| Formula | System | Theory | Remark | Increase in s-electron count within the atomic sphere relative to the same atom without the defect |
|---|---|---|---|---|
| a-InGaZnO4 at a low density of 4.75 g/cm³ | In atom (with a share of the trapped electrons; neighbours O at 2.11, 2.15, 2.20 and 2.24 Å; nearest metal Ga at 2.88 Å; 1.74 Å from the defect) at an O vacancy (charge 0; the missing O was bonded to 2 In and 1 Ga; nearest metals Ga at 1.4 Å, In at 1.7 Å, In at 2.3 Å, Ga at 3.3 Å and Zn at 3.8 Å) | DFT-r2SCAN | a learned potential made the glass | 0.07 |
| amorphous oxide with a metal composition of In:Ga:Zn = 1:1:4 | In atom (with a share of the trapped electrons; neighbours O at 2.17, 2.19, 2.20 and 2.42 Å; nearest metal Ga at 3.16 Å; 1.92 Å from the defect) at an O vacancy (charge 0; the missing O was bonded to 1 In, 1 Ga and 1 Zn; nearest metals In at 1.9 Å, Zn at 2.0 Å, Ga at 2.0 Å, Zn at 3.2 Å and Zn at 3.3 Å) | DFT-r2SCAN | a learned potential made the glass; it may ionize in a larger cell | 0.17 |
| amorphous In-Ga-Zn oxide (In:Ga:Zn = 4:2:3) | In atom (with a share of the trapped electrons; neighbours O at 2.06, 2.21 and 2.24 Å; nearest metal In at 2.84 Å; 4.22 Å from the defect) at interstitial H (charge -1; as a hydroxyl; nearest metals Zn at 2.4 Å, In at 2.6 Å, In at 2.6 Å, In at 3.0 Å and In at 3.0 Å) | DFT-r2SCAN | a learned potential made the glass; it may ionize in a larger cell; metals trap two of the electrons, and in HSE06 such forms are almost never as stable as charge +1; includes a lasting rearrangement of the glass | 0.22 |
| a-InGaO (In:Ga = 1:5) | Ga atom (with a share of the trapped electrons; neighbours O at 1.88, 1.92 and 2.02 Å; nearest metal Ga at 2.48 Å; 2.39 Å from the defect) at interstitial H (charge -1; as a hydroxyl; nearest metals Ga at 2.4 Å, Ga at 2.4 Å, In at 2.5 Å, In at 2.6 Å and Ga at 3.0 Å) | DFT-r2SCAN | a learned potential made the glass; metals trap two of the electrons, and in HSE06 such forms are almost never as stable as charge +1 | 0.12 |
| a-InGaO (In:Ga = 3:1) | In atom (with a share of the trapped electrons; neighbours O at 2.20, 2.22, 2.32 and 2.45 Å; nearest metal In at 3.05 Å; 3.1 Å from the defect) at interstitial H (charge -1; as a hydroxyl; nearest metals In at 2.6 Å, Ga at 2.6 Å, In at 2.8 Å, In at 2.8 Å and In at 3.1 Å) | DFT-r2SCAN | a learned potential made the glass; it may ionize in a larger cell; metals trap two of the electrons, and in HSE06 such forms are almost never as stable as charge +1; includes a lasting rearrangement of the glass | 0.15 |